DFT results

hexagonal MnNiGa in P63/mmc | r2SCAN | mass per unit volume: 7.82 g/cc | cohesive energy E_c: 3.94 eV/atom | density of states at the Fermi energy: 0.392 per eV per atom
SnClF in Pnma | r²SCAN with independent particles and HSE06's gap | high-frequency dielectric constant ε_∞ in the independent-particle approximation: 3.75 | ν_d: 21.6 | difference in optical absorption threshold between polarizations: 0.03 eV | absorption coefficient at 589 nm: 0.00 per μm
NiP3 in Im-3, wavelength: 633, thickness: 10 | r²SCAN, for the best-conducting or the mean polarisation (remark: above a zero of ε1 at 1.03 eV that is too damped to count) | energy ħω_pl of the lowest plasma resonance (highest-conductivity or mean polarisation): 21.97 eV
Na3Th(PO4)(P2O7) in P-1, triclinic | r2SCAN | static ε_r: 11.2
Al2CO in Pmc21, orthorhombic | r2SCAN | mass per unit volume: 3.07 g/cc | energy relative to competing phases: 74 meV per atom | cohesive energy E_c: 5.84 eV/atom [measured: Al2CO (wurtzite type, P63mc): density 3.09 g/cm³ (X-ray density, x-ray diffraction)]
alpha-BiI in C2/m, monoclinic | r²SCAN+rVV10 | hole effective mass in the heaviest direction: 27.74 m_0 | energy separation between the highest and second-highest valence bands at the VBM k-point: 0.11 eV | minimum interband spacing to the next-higher band over near-edge electron states: 0.03 eV | minimum splitting between the top two valence bands near the VBM: 0.08 eV | larger of the average electron and hole effective masses: 0.70 m_0 | electron–hole directional contrast: 2.1
Na3YBi2 in Pmn21 | r²SCAN with spin-orbit coupling | Rashba spin-orbit coupling strength at the top of the valence band in r2SCAN: 0.14 eV Å | valence-band-edge valley splitting calculated with r²SCAN: 0.000 meV
Ca(BF4)2 in I4/m, tetragonal | r²SCAN+rVV10 | minimum optical phonon frequency at q = 0: 70 cm^-1 | max. Gamma-point phonon frequency (incl. LO/TO splitting): 1175 cm^-1
BeTh2O4Se in Pbcm, orthorhombic | DD-RSH-CAM with spin-orbit coupling | theoretical lowest direct band-to-band transition energy minus band gap in DD-RSH-CAM: 0.00 eV
WSF4 in I4mm, tetragonal | r²SCAN+D4 | ferroelectric double-well depth: 158.0 meV per atom | ferroelectric switching barrier: 158.0 meV per atom
CsSrBr3 in Pnma, orthorhombic | r²SCAN, of the electrons alone | optical birefringence: 0.008 | RI: 1.659
LaIr3Si2 in P6/mmm, hexagonal | r2SCAN | smallest principal value of the plasma frequency tensor: 3.32 eV | ω_p (maximum over directions): 8.15 eV | r.m.s. velocity on the Fermi surface: 8.15 10⁵ m/s | resistivity–MFP product: 14.7 10⁻¹⁶ Ω m² | product of bulk resistivity and mean free path along the most favourable axis: 7.3 10⁻¹⁶ Ω m² | resistivity times electron mean free path along the axis where the product is largest: 30.1 10⁻¹⁶ Ω m²